DFT results

With a mean-field microkinetic model on rev-vdW-DF2 (worse than guessing on published processes), we obtain for thermally activated atomic layer deposition of TiSi₂ on (111)-oriented, silicon-terminated C54-TiSi₂ via consecutive TiBr₄, SiH₄ and H₂ exposures (doses: 10 Pa for 2 s then 100 Pa for 10 s then 100 Pa for 10 s, with 5 s purges) (remark: this model missed its lab check; some by-products' volatility is assumed; saturation is unsure, as dense layers rebuild the surface; self-limited growth) a net GPC (Si, 400 °C) of 4.7 atoms/nm² and a net GPC (Ti, 400 °C) of 2.3 atoms/nm².